At the B2GP-PLYP-D3(BJ)//ωB97X-D3(BJ) level, electron-impact cracking of Ge(NH₂)₃ gas to Ge(NH₂)₂⁺ + NH₂ + 2e⁻ (remark: not checked against measurements) shows a thermochemical onset at 0 K of 10.08 eV.
At the PBE0-D3(BJ)//ωB97X-D3(BJ) level, the gas-phase dissociative ionization e⁻ + GeMe(SiH3) → GeMe⁺ + SiH3 + 2 e⁻ (remark: not checked against measurements) shows a thermochemical onset at 0 K of 9.38 eV.